| Formula | Space group | Theory | Result |
|---|---|---|---|
| La₆FeRh₂ | P2₁/c | DFT (r2SCAN) | Bader partial charge averaged over La sites 0.85 e; Bader partial charge averaged over Fe sites -1.41 e; Bader partial charge averaged over Rh sites -1.85 e |
| ScZrZnAl | P4mm | DFT (r2SCAN) | L* value 80; CIE 1976 a* coordinate 0.00; CIELAB yellow-blue coordinate b* 0.00; C* value in CIELAB color space 1 |
| Ca₂Rh₂Al | Immm | DFT (r2SCAN) | elastic stiffness constant C11 139 GPa; elastic stiffness constant C12 80.0 GPa; elastic stiffness constant C13 53.5 GPa; elastic stiffness constant C22 140 GPa; elastic stiffness constant C23 39.7 GPa; elastic stiffness constant C33 114 GPa |
| BaGa2I6 | R3 | r2SCAN+rVV10 | occupied I 5p band centre relative to the VBM -1.58 eV |
| CaNi₃PtB | P6/mmm | DFT (r2SCAN) | unscreened Drude plasma energy 3.35 eV; smallest principal Drude plasma energy ħω_p 3.07 eV; lowest bulk plasmon energy 8.84 eV; −ε′/ε″ (633 nm) 0.16; solar-weighted absorptance of an optically thick sample 42 %; visible light transmittance of a 10 nm film 27 % |
| La₂PN | P2/c | DFT (r2SCAN) | Bader partial charge averaged over La sites 1.74 e; Bader partial charge averaged over P sites -1.74 e; Bader partial charge averaged over N sites -1.74 e |
| Y₆Ga₂Al | P6̄2m | DFT (r2SCAN) | formation energy from the elements -0.4 eV atom⁻¹ |
| Rb₂Pb₂Ti₂O₇ | P3̄m1 | r2SCAN shifted to the HSE06 gap | n(E ⊥ c) at 589 nm 2.01; n (E ∥ c, λ = 589 nm) 1.91 |
| La₂NiPtP₂ | P6̄m2 | DFT (r2SCAN) | La-site V_zz -4.88 ×10²¹ V/m²; EFG asymmetry (La) 0.00; magnitude of the La quadrupole coupling constant 24.3 MHz; highest-frequency La NQR line 5.21 MHz; Ni-site V_zz 8.02 ×10²¹ V/m²; EFG asymmetry (Ni) 0.00 |
| Sr8In3 | P-1 | DFT (r2SCAN) | average QTAIM atomic volume of Sr 27.6 Å^3; average QTAIM atomic volume of In 76.3 Å^3 |
| CaGa₂Sb₂ | P6₃/mmc | r2SCAN+rVV10 | imaginary part of the interband dielectric function at 0.5 eV 0.06; imaginary part of the interband dielectric function at 0.75 eV 0.19; imaginary part of the interband dielectric function at 1 eV 0.74; imaginary part of the interband dielectric function at 1.25 eV 1.6; imaginary part of the interband dielectric function at 1.5 eV 2.8; imaginary part of the interband dielectric function at 2 eV 8.2 |
| NiRhCu₆ | Amm2 | DFT (r2SCAN) | imaginary part of the interband dielectric function at 0.5 eV 84; imaginary part of the interband dielectric function at 0.75 eV 56; imaginary part of the interband dielectric function at 1 eV 54; imaginary part of the interband dielectric function at 1.25 eV 48; imaginary part of the interband dielectric function at 1.5 eV 38; imaginary part of the interband dielectric function at 2 eV 20 |